r2SCAN run on Hf0.5Zr0.5O2 (polar orthorhombic Pca2₁) doped with Cr on 6.25% of the cation sublattice and charge-balanced by vacancies on 1.56% of O sites, fully relaxed, one Hf15Zr15Cr2O63 SQS, lowest unconstrained polarization switching pathway found for 32 f.u. (remark: not checked against measurements; the saddle is unconfirmed) finished: ferroelectric switching energy barrier = 38.8 meV per formula unit
LDA run on wurtzite AlN with Y on 16.7% of the cation sites, (0001) film at -1% biaxial strain, one quasi-random Al40Y8N48 cell, uniform polarization reversal through the layered hexagonal structure (remark: not checked against measurements) finished: ferroelectric switching energy barrier = 434.9 meV per formula unit, total energy change on polarization reversal with the dopant configuration frozen = 5.9 meV per formula unit
PBEsol run on polar orthorhombic (Pca21) ZrO2 with Al on 6.25% of the cation sites and compensating vacancies on 1.56% of the O sites, (111) film at 0% biaxial strain, one quasi-random Zr30Al2O63 cell, uniform polarization reversal with the polar and spacer layers swapping roles (remark: not checked against measurements) finished: ferroelectric switching energy barrier = 28.1 meV per formula unit, total energy change on polarization reversal with the dopant configuration frozen = 21.5 meV per formula unit, spontaneous polarization Ps (half the switched charge along c) = 41.0 μC/cm2
r2SCAN+rVV10 run on AlN (wurtzite), Ca content 8.33% and Si content 8.33% of cation sites, (0001) epitaxial film, biaxial strain of 0%, alloy modelled by one Al40Ca4Si4N48 SQS, spatially uniform P reversal passing through hexagonal BN-like layers (remark: not checked against measurements) finished: ferroelectric switching energy barrier = 467.1 meV per formula unit, total energy change on polarization reversal with the dopant configuration frozen = 1.9 meV per formula unit, spontaneous polarization Ps (half the switched charge along c) = 132.8 μC/cm2
r2SCAN+rVV10 run on Pca21-phase HfO2 with calcium on 3.12% of its cation sites, 1.56% of its O sites vacant to compensate and a further 1.56% vacant without compensation, no applied stress, one quasirandom Hf31CaO62 supercell, single-domain homogeneous reversal, Pbcm-mediated, O crossing from one side of the cation planes to the other (remark: not checked against measurements) finished: ferroelectric switching energy barrier = 163.0 meV per formula unit, total energy change on polarization reversal with the dopant configuration frozen = 9.0 meV per formula unit, spontaneous polarization Ps (half the switched charge along c) = 66.5 μC/cm2
PBEsol run on Gd-doped wurtzite AlN with Gd on 33.3% of cation sites, (0001) film biaxially strained by +2%, one Al32Gd16N48 SQS, P reversal in 48 f.u., lowest path found, path unconstrained (remark: not checked against measurements) finished: ferroelectric switching energy barrier = 33.5 meV per formula unit
PBEsol run on Hf0.5Zr0.5O2 (polar orthorhombic Pca2₁) doped with Mg on 6.25% of the cation sublattice and charge-balanced by vacancies on 3.12% of O sites, no applied stress, one quasirandom Hf15Zr15Mg2O62 supercell, single-domain homogeneous reversal, Pbcm-mediated, O crossing from one side of the cation planes to the other (remark: not checked against measurements) finished: ferroelectric switching energy barrier = 155.4 meV per formula unit, total energy change on polarization reversal with the dopant configuration frozen = 17.3 meV per formula unit, spontaneous polarization Ps (half the switched charge along c) = 68.9 μC/cm2
LDA run on AlN (wurtzite), Mg content 4.17% and Hf content 4.17% of cation sites, fully relaxed, one Al44Mg2Hf2N48 SQS, lowest unconstrained polarization switching pathway found for 48 f.u. (remark: not checked against measurements) finished: ferroelectric switching energy barrier = 88.3 meV per formula unit
PBEsol run on wurtzite polymorph of AlN, stress-free, uniform polarization reversal through the layered hexagonal structure (remark: not checked against measurements) finished: ferroelectric switching energy barrier = 194.5 meV per formula unit
r2SCAN run on polar orthorhombic (Pca21) HfO2 with In on 12.5% of the cation sites and Nb on 12.5% of the cation sites, stress-free, one quasi-random Hf24In4Nb4O64 cell, uniform polarization reversal through the tetragonal structure (remark: not checked against measurements; the tetragonal structure is no minimum here, so the path may pass by others) finished: ferroelectric switching energy barrier = 62.0 meV per formula unit, total energy change on polarization reversal with the dopant configuration frozen = -0.2 meV per formula unit, spontaneous polarization Ps (half the switched charge along c) = 50.9 μC/cm2
HSE06 on r2SCAN+rVV10 geometries run on Hf0.5Zr0.5O2:(Ca,W) in the polar Pca2₁ phase, on 6.25% and 6.25% of cation sites respectively, stress-free boundary conditions, one quasirandom Hf14Zr14Ca2W2O64 simulation cell, whole-cell polarization switching that swaps polar and spacer layers (remark: not checked against measurements) finished: ferroelectric switching energy barrier = 33.2 meV per formula unit
HSE06 on r2SCAN+rVV10 geometries run on Yb-doped wurtzite GaN with Yb on 25% of cation sites, fully relaxed, one Ga36Yb12N48 SQS, lowest unconstrained polarization switching pathway found for 48 f.u. (remark: not checked against measurements) finished: ferroelectric switching energy barrier = 75.1 meV per formula unit
r2SCAN run on polar orthorhombic (Pca21) Hf0.5Zr0.5O2, +2% biaxially strained (001) film, disorder represented by a single Hf16Zr16O64 SQS, concerted polarization flip, polar and spacer layers exchanging roles (remark: not checked against measurements) finished: ferroelectric switching energy barrier = 13.1 meV per formula unit, spontaneous polarization Ps (half the switched charge along c) = 43.3 μC/cm2
HSE06 on r2SCAN+rVV10 geometries run on Mg-doped wurtzite ZnO with Mg on 50% of cation sites, filling adjacent (0001) planes one after another, stress-free Zn24Mg24O48 supercell, lowest-barrier unconstrained polarization reversal pathway found in 48 f.u. (remark: not checked against measurements; its saddle is one of uniform reversal) finished: ferroelectric switching energy barrier = 46.4 meV per formula unit
r2SCAN+rVV10 run on Sc-doped wurtzite GaN with Sc on 25% of cation sites, (0001) film biaxially strained by 0%, one Ga36Sc12N48 SQS, P reversal in 48 f.u., lowest path found, path unconstrained (remark: not checked against measurements) finished: ferroelectric switching energy barrier = 97.1 meV per formula unit
PBEsol run on GaN (wurtzite), Zn content 4.17% and Hf content 4.17% of cation sites, fully relaxed, one Ga44Zn2Hf2N48 SQS, lowest unconstrained polarization switching pathway found for 48 f.u. (remark: not checked against measurements) finished: ferroelectric switching energy barrier = 109.3 meV per formula unit
PBEsol run on polar orthorhombic (Pca21) ZrO2 with Sr on 3.12% of the cation sites and compensating vacancies on 1.56% of the O sites, (111) film at -2% biaxial strain, one quasi-random Zr31SrO63 cell, uniform polarization reversal through the tetragonal structure (remark: not checked against measurements) finished: ferroelectric switching energy barrier = 41.1 meV per formula unit, total energy change on polarization reversal with the dopant configuration frozen = 32.5 meV per formula unit, spontaneous polarization Ps (half the switched charge along c) = 52.2 μC/cm2
LDA run on ZrO2 (polar orthorhombic Pca2₁) doped with Co on 6.25% of the cation sublattice and charge-balanced by vacancies on 3.12% of O sites, no applied stress, one quasirandom Zr30Co2O62 supercell, single-domain homogeneous reversal, Pbcm-mediated, O crossing from one side of the cation planes to the other (remark: not checked against measurements) finished: ferroelectric switching energy barrier = 114.3 meV per formula unit, total energy change on polarization reversal with the dopant configuration frozen = 0.2 meV per formula unit, spontaneous polarization Ps (half the switched charge along c) = 65.3 μC/cm2
HSE06 on r2SCAN+rVV10 geometries run on Al- and F-doped o-HfO2 (Pca2₁), Al on 12.5% of cation sites and F on 6.25% of anion sites, unstressed, one Hf28Al4O60F4 SQS, uniform polarization inversion, polar → tetragonal → reversed polar (remark: not checked against measurements; a more distorted form of the stress-free polar phase is lower; the tetragonal structure is distorted) finished: ferroelectric switching energy barrier = 42.8 meV per formula unit
r2SCAN+rVV10 run on polar orthorhombic (Pca21) HfO2, (101) film at +1% biaxial strain, lowest unconstrained path found for polarization reversal in 32 formula units (remark: not checked against measurements) finished: ferroelectric switching energy barrier = 66.0 meV per formula unit
HSE06 on r2SCAN+rVV10 geometries run on V- and N-doped o-Hf0.5Zr0.5O2 (Pca2₁), V on 12.5% of cation sites and N on 6.25% of anion sites, unstressed, one Hf14Zr14V4O60N4 SQS, uniform polarization inversion, polar → tetragonal → reversed polar (remark: not checked against measurements; the tetragonal structure is distorted) finished: ferroelectric switching energy barrier = 77.8 meV per formula unit
r2SCAN+rVV10 run on ZrO2 (polar orthorhombic Pca2₁) doped with B on 12.5% of the cation sublattice and charge-balanced by vacancies on 3.12% of O sites, fully relaxed, one Zr28B4O62 SQS, lowest unconstrained polarization switching pathway found for 32 f.u. (remark: not checked against measurements; the polar phase is strongly distorted; the saddle is unconfirmed) finished: ferroelectric switching energy barrier = 55.8 meV per formula unit
r2SCAN+rVV10 run on ZrO2:(Sc,Nb) in the polar Pca2₁ phase, on 3.12% and 3.12% of cation sites respectively, fully relaxed, one Zr30ScNbO64 SQS, lowest unconstrained polarization switching pathway found for 32 f.u. (remark: not checked against measurements) finished: ferroelectric switching energy barrier = 37.4 meV per formula unit
PBEsol run on polar orthorhombic (Pca21) Hf0.5Zr0.5O2 with Ce on 6.25% of the cation sites, (111) film at -2% biaxial strain, one quasi-random Hf15Zr15Ce2O64 cell, lowest unconstrained path found for polarization reversal in 32 formula units (remark: not checked against measurements) finished: ferroelectric switching energy barrier = 23.4 meV per formula unit
LDA run on Hf0.5Zr0.5O2 (polar orthorhombic Pca2₁) doped with Sb on 18.8% of the cation sublattice and charge-balanced by vacancies on 4.69% of O sites, fully relaxed, one Hf13Zr13Sb6O61 SQS, lowest unconstrained polarization switching pathway found for 32 f.u. (remark: not checked against measurements) finished: ferroelectric switching energy barrier = 68.3 meV per formula unit
HSE06 on r2SCAN+rVV10 geometries run on Hf0.5Zr0.5O2 (polar orthorhombic Pca2₁) doped with Al on 6.25% of the cation sublattice and charge-balanced by vacancies on 1.56% of O sites, -2% biaxially strained (001) film, disorder represented by a single Hf15Zr15Al2O63 SQS, concerted polarization flip, polar and spacer layers exchanging roles (remark: not checked against measurements) finished: ferroelectric switching energy barrier = 36.7 meV per formula unit
PBEsol run on polar orthorhombic (Pca21) ZrO2 with Pb on 3.12% of the cation sites and compensating vacancies on 1.56% of the O sites, stress-free, one quasi-random Zr31PbO63 cell, uniform polarization reversal with the polar and spacer layers swapping roles (remark: not checked against measurements) finished: ferroelectric switching energy barrier = 47.6 meV per formula unit, total energy change on polarization reversal with the dopant configuration frozen = 24.5 meV per formula unit, spontaneous polarization Ps (half the switched charge along c) = 50.0 μC/cm2
HSE06 on r2SCAN+rVV10 geometries run on Gd-doped wurtzite AlN with Gd on 8.33% of cation sites, (0001) epitaxial film, biaxial strain of +2%, alloy modelled by one Al44Gd4N48 SQS, spatially uniform P reversal passing through hexagonal BN-like layers (remark: not checked against measurements) finished: ferroelectric switching energy barrier = 286.2 meV per formula unit
r2SCAN run on polar o-phase (Pca21) Hf0.5Zr0.5O2 containing uncompensated O vacancies at a site concentration of 3.12%, unstressed, one Hf16Zr16O62 SQS, uniform polarization inversion, polar → tetragonal → reversed polar (remark: not checked against measurements) finished: ferroelectric switching energy barrier = 63.2 meV per formula unit, total energy change on polarization reversal with the dopant configuration frozen = 0.9 meV per formula unit, spontaneous polarization Ps (half the switched charge along c) = 53.8 μC/cm2
r2SCAN run on Hf0.5Zr0.5O2 (polar orthorhombic Pca2₁) doped with B on 6.25% of the cation sublattice and charge-balanced by vacancies on 1.56% of O sites, fully relaxed, one Hf15Zr15B2O63 SQS, lowest unconstrained polarization switching pathway found for 32 f.u. (remark: not checked against measurements) finished: ferroelectric switching energy barrier = 67.0 meV per formula unit
HSE06 on r2SCAN+rVV10 geometries run on Lu-doped wurtzite Ga0.75Sc0.25N with Lu on 8.33% of cation sites, zero external stress, single Ga32Sc12Lu4N48 SQS cell, concerted ferroelectric switching via layered hexagonal geometry (remark: not checked against measurements) finished: ferroelectric switching energy barrier = 222.7 meV per formula unit
HSE06 on r2SCAN+rVV10 geometries run on AlN (wurtzite), Mg content 16.7% and V content 8.33% of cation sites, fully relaxed, one Al36Mg8V4N48 SQS, lowest unconstrained polarization switching pathway found for 48 f.u. (remark: not checked against measurements) finished: ferroelectric switching energy barrier = 80.4 meV per formula unit